First-principles data

Compound & System & Method & Remark & Share of the named motion in the band [%] \\
\hline
OH-terminated α-cristobalite SiO$_{2}$(101) with 4.9 single Si-OH groups per nm² & band of the bend of CH bonded to two C and Hf (mixed with the Si-O stretch of OH bonded to Si; the 5th highest in wavenumber of 6 such; 5 modes per cell) at the reacting site after the step O-H* + HfCp2Cl2 → O-Hf(C5H5)2Cl* + HCl, cell area 1.6 nm² & r²SCAN+rVV10 & the product may have lower forms & 60 \\